DFT results

| crystal | space group | case | method | remark | result |
|---|---|---|---|---|---|
| CdSiN2 | I-42d | electron transport | r2SCAN + spin-orbit coupling | - | S (600 K, doping 1e+18 cm⁻³) -438 uV/K; S (600 K, doping 1e+19 cm⁻³) -246 uV/K; S (600 K, doping 1e+20 cm⁻³) -90 uV/K |
| C6H6CuN5 | Pmmn | p-type carriers | r2SCAN + spin-orbit coupling | - | S (600 K, doping 1e+18 cm⁻³) 778 uV/K; S (600 K, doping 1e+19 cm⁻³) 580 uV/K; S (600 K, doping 1e+20 cm⁻³) 381 uV/K; S (600 K, doping 1e+21 cm⁻³) 179 uV/K |
| SnTa3S6 | P63/mcm | holes | r2SCAN + spin-orbit coupling | The undoped crystal's own electrons and holes change the coefficient by 10 μV/K or more up to 10²¹ per cm³ at 300 K, up to 10²¹ at 600 K and up to 10²¹ at 900 K, and the second set's often at heavier doping and lower temperature too. Those values hang on the overlap, and on giving electrons and holes the same relaxation time. r2SCAN can close a real gap. HSE06 gives these bands no gap | S (600 K, doping 1e+18 cm⁻³) 22 uV/K; S (600 K, doping 1e+19 cm⁻³) 22 uV/K; S (600 K, doping 1e+20 cm⁻³) 22 uV/K; S (600 K, doping 1e+21 cm⁻³) 17 uV/K |
| Ba(NH3)(BH4)2 | Pnma | electron transport | r2SCAN + spin-orbit coupling | - | S (600 K, doping 1e+18 cm⁻³) -730 uV/K; S (600 K, doping 1e+19 cm⁻³) -532 uV/K; S (600 K, doping 1e+20 cm⁻³) -334 uV/K; S (600 K, doping 1e+21 cm⁻³) -133 uV/K |